amorphous SiO2 surface with an OH density of 4.1 nm⁻², reaction C11H19O2* + H2O → Hthd + OH* at a full inhibitor layer of 2,2,6,6-tetramethyl-3,5-heptanedione (enol) (bound by Hthd + OH* → C11H19O2* + H2O; 1.4 per nm²), A = 1.45 nm² per cell by r²SCAN+rVV10 (remark: one patch of a glass that a learned potential made; the reference surface relaxed to a lower form; the slab has a lower form) → O-Si distance of the bond formed in the reaction, in the product geometry 1.62 Å